When Be2InO2(PO4) in C2/c is calculated with r2SCAN shifted to the HSE06 gap, the onset of direct absorption at 1 per μm is 5.77 eV, the calculated onset above band gap is 0.60 eV, the onset of direct absorption at 10 per μm is 6.47 eV, the direct absorption at 589 nm is 0.00 per μm and the efficiency of an ideal solar cell 0.5 μm thick by direct absorption is 0.0 %.

We ran r2SCAN+rVV10 on NiRhTe4 in C2/m and found that its electrons per atom (filled shells, Ni 3d) is 8.8, its band centre from the Fermi level (filled shells, Ni 3d) is -2.49 eV, its electrons per atom (filled shells, Rh 4d) is 8.4, its band centre from the Fermi level (filled shells, Rh 4d) is -2.77 eV, its electrons per atom (filled shells, Te 5s) is 1.9 and its band centre from the Fermi level (filled shells, Te 5s) is -11.66 eV.